Simulation summary

| formula | case | functional | remark | isotropic ⁵⁵Mn hyperfine coupling a [MHz] | axial ⁵⁵Mn hyperfine coupling b (A∥ = a + 2b) [MHz] |
|---|---|---|---|---|---|
| β-Si₃N₄ | substitutional Mn impurity at the Si site, charge -1, spin 2, about Cs symmetry, nucleus: Mn with 4 N at 1.85 to 1.93 Å, part of the defect and with the most spin | HSE06 | transition-metal guests' couplings missed their lab check; the orbital term is left out, and may be large | -106 | -29.7 |
| diamond cubic Si | complex formed by Mn at an interstitial site and substitutional B, charge 0, spin 2, about Cs symmetry, nucleus: Mn with 1 B at 2.25 Å and 9 Si at 2.41 to 2.81 Å, part of the defect and with the most spin | r2SCAN on HSE06 geometries | transition-metal guests' couplings missed their lab check; the orbital term is left out, and may be large | -60.4 | -10.4 |